DFT results

Task: estimate the DFT-r2SCAN result for Tl2Ni3PtS6 (space group P-3m1).
Answer: ΔEf -0.50 eV atom⁻¹

Task: estimate the r²SCAN+U result for ZnCoF₆ (space group R3̄).
Answer: ΔEf -2.07 eV atom⁻¹

Task: estimate the DFT-r2SCAN result for MnRhPtAl (space group I4̄m2).
Answer: ΔEf -0.90 eV atom⁻¹

Task: estimate the r²SCAN+rVV10 result for C₂₄H₂₀N₄O₄ (space group P1̄).
Answer: ΔEf -0.18 eV atom⁻¹